Calculations on Sn1 Zn2 (Cmcm, no. 63) with DFT (r2SCAN) yield an avg. Bader charge (Zn) of -0.02 e and an avg. Bader charge (Sn) of 0.03 e.
With r2SCAN+U, we obtain for O11 U1 W3 (Pmma, no. 51) a 6d-projected electron count per U site in the occupied bands of 1.5, an occupied U 6d band center relative to the Fermi level of -6.20 eV, a 5f-projected electron count per U site in the occupied bands of 2.5, an occupied U 5f band center relative to the Fermi level of -3.52 eV, a 5d-projected electron count per W site in the occupied bands of 3.1 and an occupied W 5d band center relative to the Fermi level of -6.24 eV.
With DFT (r2SCAN), we obtain for F1 O3 S1 Tl1 (Pnma, no. 62) a ΔH_f of -1.57 eV/atom.
With DFT (r2SCAN), we obtain for Ba1 Pt1 Si2 Sn1 (I4mm, no. 107) a partial DOS of Ba 5d states at E_F per eV and Ba atom of 0.20, a partial DOS of Pt 5d states at E_F per eV and Pt atom of 0.22, a partial DOS of Sn 5s states at E_F per eV and Sn atom of 0.024, a partial DOS of Sn 5p states at E_F per eV and Sn atom of 0.36 and a partial DOS of Si 3p states at E_F per eV and Si atom of 0.33.
Calculations on CePa3O8 (R-3m) with hybrid DFT (HSE06) yield a theoretical energy gap for one spin direction of 5.52 eV.
With DFT (r2SCAN), we obtain for Er1 Mn1 Sn2 (Pbam, no. 55) an average volume per atom of 22.6 Å³ per atom.
With DFT (r2SCAN), we obtain for Co5 Sc4 Ti1 (P4/mmm, no. 123) a ΔH_f of -0.32 eV/atom.
With DFT (r2SCAN), we obtain for In1 Ni3 (I4/mmm, no. 139) a volume-normalized absorption cross section of a small nanosphere in water (400–700 nm) of 24 μm²/μm³ and a volume-normalized absorption cross section of a small nanosphere in water (700–1350 nm) of 4.0 μm²/μm³.
With DFT (r2SCAN), we obtain for ZrRhP (Pnma) an electric field gradient V_zz at Zr of -3.70 ×10²¹ V/m², an asymmetry parameter η of the Zr EFG tensor of 0.10, a magnitude of e²qQ/h at the Zr site of 15.8 MHz, a highest ν_NQR(Zr) of 4.72 MHz, an electric field gradient V_zz at Rh of -1.11 ×10²¹ V/m² and an asymmetry parameter η of the Rh EFG tensor of 0.84.
Calculations on B3 Ti1 V1 (Cmcm, no. 63) with DFT (r2SCAN) yield a R(450 nm) of 50 %, a R(550 nm) of 53 %, a R(633 nm) of 54 % and a R(650 nm) of 54 %.
With DFT (r2SCAN), we obtain for Ge2 Sb2 Ti5 (Cmce, no. 64) a 5s-projected electron count per Sb site in the occupied bands of 1.6, an occupied Sb 5s band center relative to the Fermi level of -10.20 eV, a 5p-projected electron count per Sb site in the occupied bands of 3.7 and an occupied Sb 5p band center relative to the Fermi level of -3.54 eV.
With DFT (r2SCAN), we obtain for Al8 Si1 (I4/mmm, no. 139) a N(E_F) of 0.38 per eV per atom.
With DFT (r2SCAN), we obtain for Ag1 Pt3 Sr4 (Pmm2, no. 25) a ΔH_f of -0.75 eV/atom.
Calculations on Au2 Ba1 Ge1 S2 Se2 (C2, no. 5) with r2SCAN+rVV10 yield a 5p-projected electron count per Ba site in the occupied bands of 6.0, a barium 5p band centre (filled states only, valence band top at zero) of -13.50 eV, a 5d-projected electron count per Au site in the occupied bands of 9.6, a gold 5d band centre (filled states only, valence band top at zero) of -3.66 eV, a 4s-projected electron count per Ge site in the occupied bands of 1.3 and a germanium 4s band centre (filled states only, valence band top at zero) of -10.63 eV.
With DFT (r2SCAN), we obtain for NiSiAsP2 (Cm) a free-carrier plasma energy without interband screening of 4.23 eV, a lowest bare plasma energy over all polarisations of 3.82 eV, a lowest plasmon energy of 19.66 eV, a solar absorptance of an opaque sample of 54 %, a daylight transmission at 10 nm thickness of 27 % and a width of the hyperbolic region of 0.00 eV.
Calculations on Ca2 F8 U1 (I4/mmm, no. 139) with r2SCAN+U yield an average volume per atom of 15.1 Å³ per atom.